HfAl3 (I4/mmm, #139), TiAl3 prototype, Pearson symbol tI8 by RPBE on rescaled r2SCAN geometries (remark: not checked against measurements) => bulk ballistic conductance per area at 300 K (along [11-1]) 0.474 ×10¹⁵ S/m²
O vacancy with 2 neighboring O replaced by 2 N, near the a-SiO2/a-InGaZnO4 interface, in the amorphous InGaZnO4, 6.4 Å away from interface 1 by TASK (remark: one site in one model; the defect moves or rebonds away from this site; a nearby site is lower; a lower state of another sort isn't counted; includes a wider rearrangement of the stack; an unsure charge correction; the same calculation in HSE06 missed its lab check) => transition level above valence band of amorphous InGaZnO4 (+6/0) 1.18 eV, transition level above valence band of amorphous InGaZnO4 (+5/0) 1.13 eV
amorphous InGaO_x (In/Ga = 1/5), Ga atom (bonded to 4 O; 2.37 Å from the defect) at interstitial H (charge -1; as a hydroxyl; nearest metals Ga at 2.4 Å, In at 2.6 Å, Ga at 2.7 Å, Ga at 2.9 Å and Ga at 2.9 Å) by r²SCAN (remark: such values missed their lab check; a learned potential made the glass; metals trap two of the electrons, and in HSE06 such forms are almost never as stable as charge +1) => quadrupole coupling C_Q of ⁷¹Ga 14.2 MHz, field-gradient asymmetry η 0.61
Mo (Im-3m, #229), C-F pair (interstitial C and F off-centre on a vacant Mo site), pair at 2.32 Å in a cell of 108 lattice sites, no bridging host atoms, 5 Mo in the first shell of C, 3 in that of F by RPBE on rescaled r2SCAN geometries (remark: not checked against measurements; may include binding to the vacancy beside F; the interaction reaches far, so further shells and periodic images may matter) => binding energy (positive if they attract) 0.638 eV
hydroxylated α-cristobalite SiO2(101) (single silanols, 4.9 OH/nm²), reaction Ta-O-H* + ZnEt2 → Ta-O-ZnEt* + C2H6 (next cycle's ligand exchange; following O-H* + TaCl5 → O-TaCl4* + HCl and then O-TaCl4* + H2O → O-TaCl3(OH)* + HCl and then O-TaCl3(OH)* + H2O → O-TaCl2(OH)2* + HCl and then O-TaCl2(OH)2* + H2O → O-TaCl(OH)3* + HCl and then O-TaCl(OH)3* + H2O → O-Ta(OH)4* + HCl; the grafted Ta is bonded to one O and one OH of the surface), cell area 1.63 nm² by RPBE//r2SCAN+rVV10 (remark: not checked against measurements) => adsorption energy before reaction (negative if bound) 0.54 eV, reaction energy (from the separated reactants to the separated products) -1.01 eV, reaction energy (from the separated reactants to the adsorbed products, before desorption) -0.77 eV, desorption energy of the gaseous product -0.25 eV
W(110) with 0.9×10¹⁴ I/cm² on its terrace, etch step *W + *I → WI(g) (the W is an adatom, and takes I from the terrace), 1.13 nm² supercell by r2SCAN+rVV10 (remark: the saddle may be that of another motion) => zero-point correction to the activation barrier -0.01 eV
Cu (Fm-3m, #225), cleavage through a sheet of In on Cu sites in the (111) plane, Γ_In = 18.09 nm⁻² (1 per primitive 2D cell), cell charge q = 0, cleavage between atomic planes spaced by 2.06 Å, pre-cleavage state with In in the host by r²SCAN => Bader charge of In 0.15 e, shortest In-In distance 2.527 Å, expansion normal to the sheet 0.99 Å
amorphous indium gallium zinc oxide with an atomic ratio of In:Ga:Zn = 4:2:3, nearest metal to an H on metal at an O vacancy holding one H (charge -1; with two electrons trapped on metals) by r2SCAN ΔSCF (remark: not checked against measurements; a learned potential made the glass; without the cell's charged background, about 0.2 eV higher per unit of positive charge; some sites may ionize in a larger cell; some sites include a lasting rearrangement of the glass; most sites are probably less stable than at charge +1) => core-level Ga 2p binding-energy shift (relative to its element's mean in the defect-free film, mean over 8 sites where that is Ga) 0.05 eV, core-level Ga 2p binding-energy shift (relative to its element's mean in the defect-free film, lowest of 8 sites where that is Ga) -0.55 eV, core-level Ga 2p binding-energy shift (relative to its element's mean in the defect-free film, highest of 8 sites where that is Ga) 0.26 eV